MACE-MPA-0 (machine-learned potential) gives alpha-Sn [Fd-3m] (-0.5% biaxial strain in the (001) plane) an E(ε) − E(0) of 0.235 meV atom⁻¹ and a ⟨σ_∥⟩ (tension positive) of -0.211 GPa.